Simulation summary

We ran r²SCAN+D4 on monoclinic K3AlGa2Sb3H3 [Cm, monoclinic] (remark: doubtful: it includes the strain energy of another functional's geometry) and found that its energy of mixing from KAlSbH and KGaSbH in the R3m structure is 1.733 meV/atom.